DFT results

r2SCAN run on Ta [Cmmm] finished: average surface energy γ_avg of the Wulff particle = 2.70 J/m², area fraction of the dominant facet family in the Wulff shape = 14 %, degree of flatness of the equilibrium particle shape = 1.02, elongation of the equilibrium morphology = 1.02, particle sphericity from the Wulff construction = 0.98, formation energy E_f of 5 nm NPs = 0.406 eV atom⁻¹; vs experiment: Ta (bcc, Im-3m): mean surface energy 2.8 J/m²
r2SCAN run on Ni₄NdCaP₄ [P4/mmm] finished: mass per unit volume = 6.25 g/cc, E_hull (compound itself excluded from the hull) = -1 meV/atom, N(EF) = 0.35 per eV per atom
PBEsol run on Hf₂Sc₂₀Ba₄Cs₂Ge₆N₁₇ [I4/mmm] finished: ΔHf = -1.5 eV atom⁻¹
HSE06 run on TaSbO₅ [Cc] finished: calculated minimum direct energy gap = 4.19 eV, calculated electronic band gap Eg with SOC included = 4.19 eV, mass per unit volume = 7.72 g/cc, E_hull (compound itself excluded from the hull) = -12 meV/atom
r2SCAN+rVV10 run on ordered In₀.₂Ga₀.₈Sb [R3m], (112̄0)-oriented surface finished: specific surface energy = 0.6 J/m²
r2SCAN run on CsCl-type IrLu, (221)-oriented surface finished: WF = 3.5 eV
r2SCAN run on Pt₄NiCa [P6̄m2], (101̄0)-oriented surface (remark: on the CaPt side of (10−10), with the saddle 0.82 eV below the gas) finished: r2SCAN H₂O(g) dissociative chemisorption barrier = 0.00 eV
r2SCAN+U run on WAs₂O₇ [C2] finished: V/N = 15 Å³ per atom
the study of a defect (r2SCAN, against HSE06's band edges, with one trapped carrier's self-interaction removed) run on thortveitite-type In₂Si₂O₇, hydrogen in an interstitial position finished: ΔHf of the defect at EF = E_VBM + Eg/2 in its most favorable growth limit = 0.18 eV
r2SCAN run on Mn2Pd5Al [Pbam] finished: V/N = 15 Å³ per atom
r2SCAN+rVV10 run on Al₂InAs₃ [Cmc2₁] finished: mass per unit volume = 4.48 g/cc, E_hull (compound itself excluded from the hull) = 5 meV/atom, cohesive energy = 3.74 eV atom⁻¹
r2SCAN run on NiHf₃As₇ [Pnma] finished: mass per unit volume = 9.41 g/cc, E_hull (compound itself excluded from the hull) = 41 meV/atom, cohesive energy = 4.69 eV atom⁻¹, N(EF) = 0.26 per eV per atom
r2SCAN+U, scaled to measurement run on CsMgF3 [Pm-3m] finished: Mn²⁺ luminescence energy from r2SCAN+U = 2.25 eV
r2SCAN run on CoGaAl2O6 [Pc] finished: V/N = 9 Å³ per atom
r2SCAN+rVV10 run on Sn₁₃HgSe₂₆ [P1̄] finished: V/N = 27 Å³ per atom
r2SCAN+rVV10 run on LiCa2InAs2Te [C2/m], neutral Te vacancy, Te-rich finished: defect formation enthalpy ΔHf = 4.1 eV